Crystal  System  Method  Remark  Common logarithm of the reaction rate constant over the barrier (s⁻¹) at T = 400 °C  Common logarithm of the reaction rate constant over the barrier (s⁻¹) at T = 600 °C  Common logarithm of the reaction rate constant over the barrier (s⁻¹) at T = 800 °C  Common logarithm of the reaction rate constant over the barrier (s⁻¹) at T = 1000 °C
otherwise clean Si(001)-2×1, calculated in a cell of four dimers  reaction H* + H* → H2(g) (recombinative desorption) at the two atoms of one dimer (Si-H and Si-H), 1.18 nm² surface cell  transition-state theory on rev-vdW-DF2//r2SCAN+rVV10  r2SCAN+rVV10 missed its lab check on barriers  -3.3  0.5  3.0  4.6